Simulation summary

According to DFT-PBE, W₂MoGeSi₅ in Cm has a lattice parameter along the a axis of 7.936 Å, a b-axis length of 4.590 Å, a cell length c of 7.946 Å, a calculated density of 8.960 g/cm³, a mean nearest-neighbour distance of 2.607 Å and a conventional unit cell angle β of 119.9 deg. According to DFT-PBEsol, LiFeAs in P4/nmm (remark: doubtful) has a lattice parameter along the a axis of 3.736 Å and a cell length c of 6.054 Å. In the lab, it shows a = 3.775, c = 6.353 Å (anti-PbFCl type).